Computed values

crystal, case, functional, remark, result
atomic chlorine occupying a subsurface interstice of aluminum/cobalt-terminated CoAl(110), "1.5 Cl atoms/nm², most stable site 2.15 to 4.3 Å deep", r²SCAN+rVV10 on rescaled rev-vdW-DF2 geometries, "the same calculation in rev-vdW-DF2 missed its lab check on pure metals; the slab may have a lower magnetic state; magnetic, but relaxed without spin", solution energy E_sol of Cl relative to HCl(g) − ½ H₂(g) (E_sol < 0 exothermic) 7.74 eV; relative energy vs. surface Cl 9.36 eV
subsurface interstitial S under the Si-terminated ZrSi2(021) surface, "axes c < a < b, 1.6 S atoms/nm², most stable site up to 2.58 Å deep", rev-vdW-DF2, "this method missed its lab check on pure metals; metastable, as a structure with a displaced host atom lies over 1 eV lower", S incorporation energy referenced to gaseous H₂S minus H₂ (negative means exothermic) 2.30 eV; relative energy vs. surface S 4.48 eV
subsurface interstitial P under the Mo(110) surface, "1.8 P atoms/nm², most stable site 2.15 to 4.3 Å deep", BEEF-vdW on rescaled rev-vdW-DF2 geometries, the same calculation in rev-vdW-DF2 missed its lab check on pure metals; in this small cell a structure with slid planes lies lower, absorption energy of P relative to PH₃(g) − 3/2 H₂(g) (negative = exothermic) 3.84 eV; relative energy vs. surface P 6.18 eV
subsurface interstitial Si under the W(100) surface, "1.2 Si atoms/nm², most stable site 2.15 to 4.3 Å deep", rev-vdW-DF2, "this method missed its lab check on pure metals; metastable, as a structure with a displaced host atom lies over 1 eV lower", "absorption energy (Si taken from solid Si, negative if exothermic) 7.05 eV; relative energy vs. surface Si 9.20 eV"
subsurface interstitial N under the ferromagnetic Ni(111) surface, "2.1 N atoms/nm², most stable site 2.15 to 4.3 Å deep", BEEF-vdW on rescaled rev-vdW-DF2 geometries, the same calculation in rev-vdW-DF2 missed its lab check on pure metals, absorption energy of N relative to NH₃(g) − 3/2 H₂(g) (negative = exothermic) 1.86 eV; relative energy vs. surface N 1.02 eV
Si at a subsurface interstitial site of Pt(111), "2.1 Si atoms/nm², most stable site up to 2.15 Å deep", BEEF-vdW on rescaled rev-vdW-DF2 geometries, "the same calculation in rev-vdW-DF2 missed its lab check on pure metals; metastable, as a structure with a displaced host atom lies lower", "absorption energy (Si taken from solid Si, negative if exothermic) -1.50 eV; relative energy vs. surface Si 0.00 eV"
P occupying an interstitial site under the Si-terminated (021) face of C49-TiSi₂, "axes a < c < b, 1.2 P atoms/nm², most stable site 2.37 to 4.73 Å deep", r²SCAN+rVV10 on rescaled rev-vdW-DF2 geometries, "the same calculation in rev-vdW-DF2 missed its lab check on pure metals; the real surface would probably be partly covered by its own adatoms; metastable, as a structure with a displaced host atom lies over 1 eV lower", absorption energy of P relative to PH₃(g) − 3/2 H₂(g) (negative = exothermic) 4.75 eV; relative energy vs. surface P 6.01 eV
S at a subsurface interstitial site of Rh(110), "1.6 S atoms/nm², most stable site up to 2.15 Å deep", rev-vdW-DF2, this method missed its lab check on pure metals; a host atom moved far off its site, S incorporation energy referenced to gaseous H₂S minus H₂ (negative means exothermic) 0.84 eV; relative energy vs. surface S 3.32 eV
subsurface interstitial S under the Si-terminated hexagonal MoSi2(10-11) surface, "1.4 S atoms/nm², most stable site 2.15 to 4.3 Å deep", r²SCAN+rVV10 on rescaled rev-vdW-DF2 geometries, "the same calculation in rev-vdW-DF2 missed its lab check on pure metals; metastable, as a structure with a displaced host atom lies over 1 eV lower", S incorporation energy referenced to gaseous H₂S minus H₂ (negative means exothermic) 6.21 eV; relative energy vs. surface S 7.81 eV
atomic fluorine occupying a subsurface interstice of nickel/silicon-terminated NiSi(010), "axes b < a < c, 1.7 F atoms/nm², most stable site 2.15 to 4.3 Å deep", rev-vdW-DF2, this method missed its lab check on pure metals, solution energy E_sol of F relative to HF(g) − ½ H₂(g) (E_sol < 0 exothermic) 2.80 eV; relative energy vs. surface F 4.37 eV
subsurface interstitial S under the stepped Ru(10-15) surface, "1.0 S atoms/nm², most stable site 2.15 to 4.3 Å deep", BEEF-vdW on rescaled rev-vdW-DF2 geometries, "the same calculation in rev-vdW-DF2 missed its lab check on pure metals; a host atom moved far off its site; metastable, as a structure with a displaced host atom lies over 1 eV lower", S incorporation energy referenced to gaseous H₂S minus H₂ (negative means exothermic) 3.58 eV; relative energy vs. surface S 6.17 eV
atomic phosphorus occupying a subsurface interstice of aluminum/ruthenium-terminated RuAl(110), "1.3 P atoms/nm², most stable site 2.15 to 4.3 Å deep", r²SCAN+rVV10 on rescaled rev-vdW-DF2 geometries, "the same calculation in rev-vdW-DF2 missed its lab check on pure metals; the slab may have a lower magnetic state; a host atom moved far off its site; metastable, as a structure with a displaced host atom lies lower", absorption energy of P relative to PH₃(g) − 3/2 H₂(g) (negative = exothermic) 1.70 eV; relative energy vs. surface P 3.86 eV
S absorbed interstitially beneath the Si-terminated RhSi(011) surface (MnP-type structure), "axes b < a < c, 1.3 S atoms/nm², most stable site 2.15 to 4.3 Å deep", r²SCAN+rVV10 on rescaled rev-vdW-DF2 geometries, "the same calculation in rev-vdW-DF2 missed its lab check on pure metals; a whole plane shifted sideways, so it may depend on the slab's size", S incorporation energy referenced to gaseous H₂S minus H₂ (negative means exothermic) 2.99 eV; relative energy vs. surface S 4.03 eV
subsurface interstitial F under the Si/Ti-terminated Ti5Si3(0001) surface, "2.1 F atoms/nm², most stable site 2.15 to 4.3 Å deep", r²SCAN+rVV10 on rescaled rev-vdW-DF2 geometries, the same calculation in rev-vdW-DF2 missed its lab check on pure metals; the slab may have a lower magnetic state, solution energy E_sol of F relative to HF(g) − ½ H₂(g) (E_sol < 0 exothermic) -1.66 eV
subsurface interstitial N under the Al-terminated Al3Ta(110) surface, "1.4 N atoms/nm², most stable site 2.15 to 5 Å deep", rev-vdW-DF2, this method missed its lab check on pure metals, absorption energy of N relative to NH₃(g) − 3/2 H₂(g) (negative = exothermic) 1.10 eV; relative energy vs. surface N 1.13 eV
B at a subsurface interstitial site of Si-terminated tetragonal WSi₂(112), "1.2 B atoms/nm², most stable site up to 2.15 Å deep", r²SCAN+rVV10 on rescaled rev-vdW-DF2 geometries, the same calculation in rev-vdW-DF2 missed its lab check on pure metals, absorption energy of B relative to BH₃(g) − 3/2 H₂(g) (negative = exothermic) -0.37 eV
interstitial S beneath the TiN(100) surface, "1.4 S atoms/nm², most stable site 2.15 to 4.3 Å deep", RPBE on rescaled rev-vdW-DF2 geometries, "the same calculation in rev-vdW-DF2 missed its lab check on pure metals; a host atom moved far off its site; metastable, as a structure with a displaced host atom lies over 1 eV lower", S incorporation energy referenced to gaseous H₂S minus H₂ (negative means exothermic) 8.84 eV; relative energy vs. surface S 9.22 eV
N at a subsurface interstitial site of Si-terminated PtSi(011), "axes b < a < c, 1.3 N atoms/nm², most stable site up to 2.37 Å deep", BEEF-vdW on rescaled rev-vdW-DF2 geometries, "the same calculation in rev-vdW-DF2 missed its lab check on pure metals; a whole plane shifted sideways, so it may depend on the slab's size", absorption energy of N relative to NH₃(g) − 3/2 H₂(g) (negative = exothermic) 2.00 eV